First-principles data

According to HSE06 on r2SCAN+rVV10 geometries, antipolar o-ZrO2 (Pbca) with Si substituted at 6.25% of the cation sites (lattice-matched to the polar phase's (001) plane under 0% biaxial strain, own minimum-energy orientation, cation disorder from a single Zr30Si2O64 SQS) (remark: not checked against measurements) has an energy difference ΔE w.r.t. the monoclinic (m) film of 76.0 meV per formula unit.
At the r2SCAN+rVV10 level, Si-doped tetragonal Hf0.5Zr0.5O2 (P42/nmc) with 6.25% of the cation sites substituted (lattice-matched to the polar phase's (001) plane under -1% biaxial strain, own minimum-energy orientation, cation disorder from a single Hf15Zr15Si2O64 SQS) (remark: this method missed its lab check; the monoclinic phase is strongly distorted; the tetragonal cell is distorted, and is tetragonal only on average) shows an energy difference ΔE w.r.t. the monoclinic (m) film of -13.4 meV per formula unit.